Calculated properties

crystal & space group & functional & remark & alloy formation enthalpy from the R3c parent compounds BiAlO3 and ScAlO3 [meV per atom] \\
\hline
Al2BiO6Sc & R3 & HSE06 & doubtful: it includes the strain energy of another functional's geometry & 45.12 \\